Relaxed structures from a DFT study of these cases:
- cleavage on the (100) plane of BaF2 (Fm-3m); fluorite-type structure
- the (100) surface of BaF2 (Fm-3m); fluorite-type structure

They can include metastable forms, forms that only their symmetry keeps from distorting, and reference structures, such as a clean host or a free molecule. Many lattices were held, and may come from another functional. Learned potentials proposed many of the starting structures, and made any amorphous part.

A slab (5 Ba and 10 F atoms), relaxed in r2SCAN with the first 5 atoms held:
15
Lattice="4.3801 0 0 0 4.3801 0 0 0 28" pbc="T T F"
F 2.19 0 12.444
F 0 2.19 12.444
Ba 2.19 2.19 13.993
F 2.19 0 15.542
F 0 2.19 15.542
F 2.19 0 6.59
Ba 2.19 2.19 7.774
F 0 2.19 9.198
F 2.19 0 9.465
Ba 0 0 10.891
Ba 0 0 17.095
F 2.19 0 18.521
F 0 2.19 18.789
Ba 2.19 2.19 20.212
F 2.19 0 21.396

A slab (5 Ba and 10 F atoms), relaxed in r2SCAN with the first 5 atoms held:
15
Lattice="4.3801 0 0 0 4.3801 0 0 0 28" pbc="T T F"
F 4.379 2.189 12.445
F 2.189 4.379 12.445
Ba 2.189 2.189 13.993
F 4.379 2.189 15.542
F 2.189 4.379 15.542
F 3.222 4.379 6.839
Ba 2.314 2.189 7.804
F 0.07 2.189 9.244
F 2.176 4.379 9.449
Ba 0.004 4.379 10.894
Ba 4.374 4.379 17.093
F 2.202 4.379 18.537
F 4.308 2.189 18.742
Ba 2.064 2.189 20.182
F 1.156 4.379 21.147

A slab (20 Ba and 40 F atoms), relaxed in r2SCAN with the first 20 atoms held:
60
Lattice="8.7603 0 0 0 8.7603 0 0 0 28" pbc="T T F"
F 4.379 2.189 12.444
F 8.759 2.189 12.444
F 2.189 4.379 12.444
F 6.569 4.379 12.444
F 4.379 6.569 12.444
F 8.759 6.569 12.444
F 2.189 8.759 12.444
F 6.569 8.759 12.444
Ba 2.189 2.189 13.993
Ba 6.569 2.189 13.993
Ba 2.189 6.569 13.993
Ba 6.569 6.569 13.993
F 4.379 2.189 15.541
F 8.759 2.189 15.541
F 2.189 4.379 15.541
F 6.569 4.379 15.541
F 4.379 6.569 15.541
F 8.759 6.569 15.541
F 2.189 8.759 15.541
F 6.569 8.759 15.541
F 3.252 4.379 6.855
F 7.633 4.379 6.855
F 3.252 8.759 6.855
F 7.633 8.759 6.855
Ba 2.322 2.189 7.812
Ba 6.702 2.189 7.812
Ba 2.322 6.569 7.812
Ba 6.702 6.569 7.812
F 0.075 2.189 9.251
F 4.456 2.189 9.251
F 0.075 6.569 9.251
F 4.456 6.569 9.251
F 2.177 4.379 9.451
F 6.557 4.379 9.451
F 2.177 8.759 9.451
F 6.557 8.759 9.451
Ba 0.005 4.379 10.895
Ba 4.385 4.379 10.895
Ba 0.005 8.759 10.895
Ba 4.385 8.759 10.895
Ba 4.372 4.379 17.09
Ba 8.752 4.379 17.09
Ba 4.372 8.759 17.09
Ba 8.752 8.759 17.09
F 2.2 4.379 18.534
F 6.58 4.379 18.534
F 2.2 8.759 18.534
F 6.58 8.759 18.534
F 4.302 2.189 18.735
F 8.682 2.189 18.735
F 4.302 6.569 18.735
F 8.682 6.569 18.735
Ba 2.055 2.189 20.174
Ba 6.435 2.189 20.174
Ba 2.055 6.569 20.174
Ba 6.435 6.569 20.174
F 1.125 4.379 21.131
F 5.505 4.379 21.131
F 1.125 8.759 21.131
F 5.505 8.759 21.131

A slab (20 Ba and 40 F atoms), relaxed in r2SCAN with the first 20 atoms held:
60
Lattice="8.7603 0 0 0 8.7603 0 0 0 28" pbc="T T F"
F 2.189 -0.001 12.444
F 6.569 -0.001 12.444
F 4.379 2.189 12.444
F 8.759 2.189 12.444
F 2.189 4.379 12.444
F 6.569 4.379 12.444
F 4.379 6.57 12.444
F 8.759 6.57 12.444
Ba 2.189 2.189 13.993
Ba 6.569 2.189 13.993
Ba 2.189 6.57 13.993
Ba 6.569 6.57 13.993
F 2.189 -0.001 15.542
F 6.569 -0.001 15.542
F 4.379 2.189 15.542
F 8.759 2.189 15.542
F 2.189 4.379 15.542
F 6.569 4.379 15.542
F 4.379 6.57 15.542
F 8.759 6.57 15.542
F 2.243 0.005 6.582
F 6.623 8.754 6.582
F 0.001 3.414 6.962
F 4.381 5.345 6.962
Ba 6.705 2.148 7.815
Ba 2.06 2.151 7.817
Ba 2.325 6.611 7.815
Ba 6.44 6.608 7.817
F 4.382 2.197 9.181
F 0.001 6.562 9.181
F 2.191 4.38 9.344
F 6.571 4.379 9.344
F 2.187 0 9.425
F 0 2.091 9.442
F 4.381 6.668 9.442
F 6.567 8.759 9.425
Ba 4.378 0.048 10.926
Ba 0 4.378 10.859
Ba 4.38 4.381 10.859
Ba 8.759 8.711 10.926
Ba 4.377 0.001 17.127
Ba -0.001 4.331 17.06
Ba 4.379 4.428 17.06
Ba 8.758 8.758 17.127
F 4.377 2.288 18.544
F 8.758 6.471 18.544
F 6.567 0 18.642
F 2.191 4.379 18.561
F 6.571 4.38 18.561
F 2.186 8.759 18.642
F 8.756 2.182 18.805
F 4.376 6.577 18.805
Ba 2.318 2.227 20.169
Ba 6.433 2.23 20.171
Ba 2.053 6.529 20.171
Ba 6.698 6.532 20.169
F 4.376 0.964 21.024
F 8.757 7.795 21.024
F 2.135 4.374 21.405
F 6.515 4.385 21.405

A slab (10 Ba and 20 F atoms), relaxed in r2SCAN with the first 10 atoms held:
30
Lattice="0 4.3801 0 -8.7603 0 0 0 0 28" pbc="T T F"
F -4.382 2.189 12.444
F -0.001 2.189 12.444
F -6.572 4.379 12.444
F -2.192 4.379 12.444
Ba -6.572 2.189 13.993
Ba -2.192 2.189 13.993
F -4.382 2.189 15.541
F -0.001 2.189 15.541
F -6.572 4.379 15.541
F -2.192 4.379 15.541
F -5.481 4.379 6.86
F -1.1 4.379 6.86
Ba -6.426 2.189 7.812
Ba -2.046 2.189 7.812
F -8.675 2.189 9.248
F -4.295 2.189 9.248
F -6.577 4.379 9.447
F -2.197 4.379 9.447
Ba -8.749 4.379 10.894
Ba -4.369 4.379 10.894
Ba -4.394 4.379 17.092
Ba -0.014 4.379 17.092
F -6.567 4.379 18.539
F -2.186 4.379 18.539
F -4.469 2.189 18.738
F -0.089 2.189 18.738
Ba -6.717 2.189 20.174
Ba -2.337 2.189 20.174
F -7.663 4.379 21.126
F -3.283 4.379 21.126

A slab (20 Ba and 40 F atoms), relaxed in r2SCAN with the first 20 atoms held:
60
Lattice="8.7603 0 0 0 8.7603 0 0 0 28" pbc="T T F"
F 0 2.189 12.444
F 4.38 2.189 12.444
F 2.19 4.379 12.444
F 6.57 4.379 12.444
F 0 6.569 12.444
F 4.38 6.569 12.444
F 2.19 8.759 12.444
F 6.57 8.759 12.444
Ba 2.19 2.189 13.992
Ba 6.57 2.189 13.992
Ba 2.19 6.569 13.992
Ba 6.57 6.569 13.992
F 0 2.189 15.541
F 4.38 2.189 15.541
F 2.19 4.379 15.541
F 6.57 4.379 15.541
F 0 6.569 15.541
F 4.38 6.569 15.541
F 2.19 8.759 15.541
F 6.57 8.759 15.541
F 2.135 0.004 6.585
F 6.502 8.758 6.585
F 4.376 3.458 6.993
F 8.755 5.328 6.969
Ba 2.319 2.153 7.821
Ba 6.431 2.153 7.817
Ba 2.053 6.605 7.816
Ba 6.697 6.606 7.818
F 8.755 2.195 9.178
F 4.377 6.561 9.183
F 2.19 0.001 9.426
F 6.572 0 9.425
F 4.378 2.085 9.437
F 2.185 4.377 9.351
F 6.568 4.379 9.35
F 8.759 6.672 9.438
Ba -0.001 0.048 10.924
Ba 4.378 4.377 10.859
Ba 8.758 4.382 10.86
Ba 4.381 8.709 10.923
Ba 4.382 0.049 17.06
Ba 0 4.376 17.125
Ba 4.38 4.38 17.126
Ba 0.001 8.71 17.061
F -0.001 2.088 18.546
F 4.381 6.671 18.546
F 2.189 4.379 18.635
F 6.571 4.379 18.636
F 2.193 8.759 18.559
F 6.571 8.759 18.559
F 4.38 2.195 18.801
F -0.001 6.562 18.803
Ba 2.057 2.153 20.167
Ba 6.702 2.152 20.166
Ba 2.321 6.606 20.165
Ba 6.438 6.606 20.166
F 8.759 3.435 21.008
F 4.38 5.317 21.002
F 6.546 0 21.399
F 2.171 8.758 21.399

A slab (10 Ba and 20 F atoms), relaxed in r2SCAN with the first 8 atoms held:
30
Lattice="0 4.3801 0 -8.7603 0 0 0 0 28" pbc="T T F"
Ba -6.571 2.19 12.444
Ba -2.191 2.19 12.444
F -6.571 0 13.993
F -2.191 0 13.993
F -4.381 2.19 13.993
F -0.001 2.19 13.993
Ba -4.381 0 15.541
Ba -0.001 0 15.541
F -6.562 0 5.093
Ba -6.568 2.19 6.292
F -8.673 2.19 7.91
F -4.466 2.19 7.913
F -6.569 0 7.951
Ba -8.696 0 9.346
Ba -4.444 0 9.347
F -2.191 0 10.791
F -6.57 0 10.909
F -8.759 2.19 10.938
F -4.383 2.19 10.94
F -6.574 0 17.048
F -2.189 0 17.046
F -0.002 2.19 17.076
F -4.381 2.19 17.195
Ba -6.637 2.19 18.639
Ba -2.128 2.19 18.638
F -0.003 2.19 20.035
F -6.66 0 20.075
F -2.107 0 20.073
Ba -0.004 0 21.694
F -0.01 2.19 22.893
